Calculated properties

At the r2SCAN level, the (112) surface of CuAu-ordered GaAlAs2 (space group P-4m2) shows an ionization energy of 5.41 eV. According to r²SCAN+rVV10, hexagonal Hf₂TaMn₃ (space group P6₃/mmc, No. 194) has an energy of formation of -0.14 eV/atom. At the r2SCAN level, orthorhombic lithium bismuthate (space group Pccn, No. 56) shows a shear modulus of 57 GPa and a Young's modulus of 143 GPa. According to r2SCAN, Nb6Sn5 (space group Immm) has a net moment of 0.00 μB/atom. According to r2SCAN, orthorhombic BaCaNi₃Ge₂ (space group Pmma, No. 51) has an energy of formation of -0.45 eV/atom. According to r2SCAN, the (10-10) surface of Na4(O2)3 (space group Cc) has a surface energy of 0.42 J/m2. According to r2SCAN, He in an interstitial position in monoclinic Ta₂V₂C₃ (space group C2/m, No. 12) has a binding energy of one added He atom of -3.26 eV, a volume that one added He atom takes up of 5.4 Å³ and a change of the cell's net moment with one He atom added of 0.00 μB. At the HSE06 level, ZrGeTe3 (space group Pnma) shows a theoretical band gap of 0.41 eV. At the r²SCAN+rVV10 level, the (111) surface of Ba2CaMoO6 (space group Fm-3m) shows a surface energy of 1.32 J/m2. At the r2SCAN level, rhombohedral LuFeCo₂ (space group R-3m, No. 166) shows a shear modulus of 51 GPa and a Young's modulus of 138 GPa. According to r2SCAN, the (110) surface of B2 CoAl (space group Pm-3m) has a surface energy of 2.39 J/m2. At the r²SCANh level, tetragonal Mg₂₄Zn₄Ni₃SnO₃₂ (space group I4/mmm, No. 139) shows a volume of 9.5 Å³/atom.